Calculated properties

Q: What does BLYP give for the (010) surface of MgZn2Te3 [Cmc21] (11.4 Å film)?
A: The calculated minimum vertical band gap is 1.889 eV.

Q: What does sX-LDA give for the (010) Mg$_{5}$SSe$_{4}$ surface [Immm] (10.8 Å thick film)?
A: The calculated minimum vertical band gap is 2.659 eV.

Task: estimate the DFT-HSE06 result for the (100) K$_{2}$HgSeTe surface [P2$_{1}$/m] (15.9 Å thick film).
Answer: calculated minimum vertical band gap 1.702 eV

Task: estimate the DFT-HSE06 result for a (010) slab of NbCuTe$_{2}$ (niobium copper telluride) [P2$_{1}$/m] (7.5 Å thick film).
Answer: calculated minimum vertical band gap 1.092 eV

Task: estimate the DFT-HSE06 result for BaHfS$_{3}$ (barium hafnium sulfide) [R$\bar{3}$c].
Answer: calculated minimum vertical band gap 1.995 eV

Task: estimate the DFT-PBEsol result for Cu$_{2}$SiSeTe$_{2}$ [Cmc2$_{1}$].
Answer: calculated minimum vertical band gap 0.461 eV

Task: estimate the HSEsol result for CsAgSnCl6 [P312].
Answer: calculated minimum vertical band gap 3.136 eV

Q: What does HSE12s give for YWN$_{3}$ (yttrium tungsten nitride) [C2/m]?
A: The calculated minimum vertical band gap is 1.528 eV.

Task: estimate the DFT-PBEsol result for the (100) CaBiS$_{2}$Cl surface [C2/m] (13.2 Å thick film).
Answer: calculated minimum vertical band gap 1.273 eV

Task: estimate the DFT-HSE06 result for a (010) slab of SrCaO$_{4}$ (strontium calcium oxide) [C2/m] (9.5 Å thick film).
Answer: calculated minimum vertical band gap 3.873 eV

Q: What does HISS give for a (11$\bar{2}$0) slab of SrCu$_{2}$Se$_{2}$ (strontium copper selenide) [P$\bar{3}$m1] (4.1 Å thick film)?
A: The calculated minimum vertical band gap is 2.471 eV.

Q: What does DFT (LDA) give for the (010) Al$_{2}$Si$_{2}$O$_{7}$ surface [C2/m] (8.1 Å thick film)?
A: The calculated minimum vertical band gap is 4.805 eV.

Task: estimate the DFT-r2SCAN result for a (100) slab of SnGe$_{3}$ (tin germanide) [C2] (d$_{slab}$ = 16.7 Å, hydrogen termination).
Answer: calculated minimum vertical band gap 0.660 eV

Q: What does DFT-HSE06 give for a (010) slab of RbNbS$_{3}$ (rubidium niobium sulfide) [Cmc2$_{1}$] (6.1 Å thick film)?
A: The calculated minimum vertical band gap is 0.896 eV.

Q: What does TM give for the (100) Cs$_{2}$CdGeTe$_{4}$ surface [I$\bar{4}$2m] (18.0 Å thick film)?
A: The calculated minimum vertical band gap is 1.212 eV.

Q: What does HSE06+D3(BJ) give for a nanosheet of Sb$_{4}$S$_{2}$SeTe$_{3}$ [Cm] (2-layer)?
A: The calculated minimum vertical band gap is 0.494 eV.

Q: What does DFT-r2SCAN give for a (100) slab of SrO$_{2}$ (strontium oxide) [Immm] (6.3 Å thick film)?
A: The calculated minimum vertical band gap is 2.200 eV.

Q: What does DFT-HSE06 give for a (001) slab of NaAlSe$_{2}$ (sodium aluminum selenide) [C2/m] (11.3 Å thick film)?
A: The calculated minimum vertical band gap is 3.711 eV.

Task: estimate the DFT-r2SCAN result for the (11$\bar{2}$0) ZnIn$_{4}$P$_{4}$S surface [R3m] (4.1 Å thick film).
Answer: calculated minimum vertical band gap 2.144 eV

Q: What does HISS+SOC give for the (100) surface of La3NOS2 [C2/m] (7.8 Å film)?
A: The calculated minimum vertical band gap is 2.278 eV.

Task: estimate the DFT-HSE06 result for BiPO$_{4}$ [Cmcm].
Answer: calculated minimum vertical band gap 5.485 eV

Q: What does HISS give for the (11$\bar{2}$0) HgZn$_{4}$Se$_{2}$Te$_{3}$ surface [R3m] (4.2 Å thick film)?
A: The calculated minimum vertical band gap is 3.182 eV.

Task: estimate the DFT-HSE06 result for a nanosheet of HgPH$_{3}$ [P2$_{1}$/m] (1 ML).
Answer: calculated minimum vertical band gap 3.363 eV

Task: estimate the HISS result for Al$_{3}$B$_{2}$As$_{5}$ [Imm2].
Answer: calculated minimum vertical band gap 1.820 eV

Q: What does HSE12s+SOC give for the (100) BaCuBSe$_{3}$ surface [C2/m] (5.1 Å thick film)?
A: The calculated minimum vertical band gap is 1.932 eV.

Q: What does DFT-HSE06 give for CsPb2Cl5 [Immm]?
A: The calculated minimum vertical band gap is 4.598 eV.

Task: estimate the DFT-HSE06 result for the (11$\bar{2}$0) In$_{2}$Al$_{3}$P$_{3}$Sb$_{2}$ surface [R3m] (8.3 Å thick film).
Answer: calculated minimum vertical band gap 1.840 eV

Q: What does r2SCAN+rVV10+SOC give for a nanosheet of PbAt$_{2}$ [R$\bar{3}$m] (1 ML)?
A: The calculated minimum vertical band gap is 1.244 eV.

Task: estimate the DFT-HSE06 result for a (010) slab of Sr$_{2}$Zn$_{3}$O$_{5}$ (strontium zinc oxide) [Immm] (8.4 Å thick film).
Answer: calculated minimum vertical band gap 3.072 eV

Task: estimate the DFT-HSE06 result for a (010) slab of CdHg$_{2}$Te$_{3}$ (cadmium mercury telluride) [Cc] (13.8 Å thick film).
Answer: calculated minimum vertical band gap 1.163 eV

Q: What does HISS give for a (110) slab of BaCuAs (barium copper arsenide) [I4$_{1}$md] (9.4 Å thick film)?
A: The calculated minimum vertical band gap is 1.271 eV.

Q: What does DFT-r2SCAN give for a (11$\bar{2}$0) slab of MgPb$_{3}$SnS$_{5}$ (magnesium lead tin sulfide) [R3m] (4.0 Å thick film)?
A: The calculated minimum vertical band gap is 2.245 eV.